Crystal, Space group, System, Functional, Result
ordered Hf1.5Zr1.5N2, C2/m, -, PET-OMAD-S (machine-learned potential), arithmetic mean of the Voigt and Reuss shear moduli 99.62 GPa; Hill-averaged Young's modulus 254.0 GPa; VRH Poisson's ratio 0.275; v_L (polycrystal) 5.567 km/s; transverse wave speed c_T in a polycrystalline solid 3.102 km/s; Debye temperature from elastic constants 427.9 K
intermetallic Mn2NiAuBi2, R3m, -, PET-OMat-S (machine-learned potential), arithmetic mean of the Voigt and Reuss shear moduli 23.20 GPa; Hill-averaged Young's modulus 63.10 GPa; second-order elastic constant C11 104.4 GPa; second-order elastic constant C12 60.75 GPa; second-order elastic constant C13 58.52 GPa; second-order elastic constant C33 112.1 GPa
hafnium tantalum carbide Hf3TaC4, R-3m, -, PET-OMat-S (machine-learned potential), arithmetic mean of the Voigt and Reuss shear moduli 183.2 GPa; Hill-averaged Young's modulus 441.4 GPa; second-order elastic constant C11 486.7 GPa; second-order elastic constant C12 122.6 GPa; second-order elastic constant C13 138.7 GPa; second-order elastic constant C33 465.5 GPa
PdNi7, C2/m, -, PET-OMat-S (machine-learned potential), arithmetic mean of the Voigt and Reuss shear moduli 84.76 GPa; Hill-averaged Young's modulus 222.6 GPa
GaAlP2, P3m1, -, PET-OMAD-S (machine-learned potential), arithmetic mean of the Voigt and Reuss shear moduli 42.65 GPa; Hill-averaged Young's modulus 108.5 GPa; second-order elastic constant C11 141.4 GPa; second-order elastic constant C12 56.02 GPa; second-order elastic constant C13 39.11 GPa; second-order elastic constant C33 164.9 GPa
Cd5SeTe4, R3m, -, bond-order (force field), arithmetic mean of the Voigt and Reuss shear moduli 16.80 GPa; Hill-averaged Young's modulus 44.11 GPa; second-order elastic constant C11 64.00 GPa; second-order elastic constant C12 28.72 GPa; second-order elastic constant C13 25.39 GPa; second-order elastic constant C33 66.90 GPa
Ga3PAs2, Imm2, in the In3PAs2 lattice, PET-OMAD-S (machine-learned potential), arithmetic mean of the Voigt and Reuss shear moduli 30.95 GPa; Hill-averaged Young's modulus 62.01 GPa; VRH Poisson's ratio 0.002; v_L (polycrystal) 3.958 km/s; transverse wave speed c_T in a polycrystalline solid 2.796 km/s; Debye temperature from elastic constants 299.9 K
Hf2SiN4, Fd-3m, -, r²SCAN, arithmetic mean of the Voigt and Reuss shear moduli 162.2 GPa; Hill-averaged Young's modulus 401.9 GPa; second-order elastic constant C11 467.1 GPa; second-order elastic constant C12 151.5 GPa; second-order elastic constant C44 165.2 GPa; VRH Poisson's ratio 0.239
pyrochlore lutetium titanate, -, -, MACE-MPA-0 (machine-learned potential), arithmetic mean of the Voigt and Reuss shear moduli 100.0 GPa; Hill-averaged Young's modulus 256.7 GPa; second-order elastic constant C11 358.4 GPa; second-order elastic constant C12 116.8 GPa; second-order elastic constant C44 88.14 GPa; VRH Poisson's ratio 0.283
cobalt palladium silicide CoPd3Si4, Pm, -, PET-OMat-S (machine-learned potential), arithmetic mean of the Voigt and Reuss shear moduli 60.16 GPa; Hill-averaged Young's modulus 159.7 GPa; VRH Poisson's ratio 0.327; v_L (polycrystal) 5.708 km/s; transverse wave speed c_T in a polycrystalline solid 2.895 km/s; Debye temperature from elastic constants 399.1 K
rhenium tetraboride, Immm, -, MACE-MPA-0 (machine-learned potential), arithmetic mean of the Voigt and Reuss shear moduli 189.1 GPa; Hill-averaged Young's modulus 467.6 GPa
ordered Ta0.5Nb0.5N, Pmm2, -, MACE-MPA-0 (machine-learned potential), arithmetic mean of the Voigt and Reuss shear moduli 174.5 GPa; Hill-averaged Young's modulus 458.5 GPa; VRH Poisson's ratio 0.314; v_L (polycrystal) 7.478 km/s; transverse wave speed c_T in a polycrystalline solid 3.897 km/s; Debye temperature from elastic constants 585.4 K
scandium aluminum nitride Sc5AlN6, P31m, -, PET-OMAD-S (machine-learned potential), arithmetic mean of the Voigt and Reuss shear moduli 74.42 GPa; Hill-averaged Young's modulus 193.9 GPa; second-order elastic constant C11 240.7 GPa; second-order elastic constant C12 167.8 GPa; second-order elastic constant C13 92.18 GPa; second-order elastic constant C33 292.1 GPa
ordered Zn0.8Hg0.2S, I-4m2, -, MACE-MPA-0 (machine-learned potential), arithmetic mean of the Voigt and Reuss shear moduli 26.98 GPa; Hill-averaged Young's modulus 71.20 GPa; second-order elastic constant C11 110.5 GPa; second-order elastic constant C12 28.77 GPa; second-order elastic constant C13 56.02 GPa; second-order elastic constant C33 89.50 GPa
cubic zinc hexafluorozirconate, -, -, PBE+U, arithmetic mean of the Voigt and Reuss shear moduli 30.91 GPa; Hill-averaged Young's modulus 83.19 GPa; second-order elastic constant C11 201.0 GPa; second-order elastic constant C12 34.10 GPa; second-order elastic constant C44 13.52 GPa
iridium palladium silicide IrPdSi2, Pmc21, -, PET-OMat-S (machine-learned potential), arithmetic mean of the Voigt and Reuss shear moduli 79.95 GPa; Hill-averaged Young's modulus 208.5 GPa; VRH Poisson's ratio 0.304; v_L (polycrystal) 5.332 km/s; transverse wave speed c_T in a polycrystalline solid 2.830 km/s; Debye temperature from elastic constants 383.9 K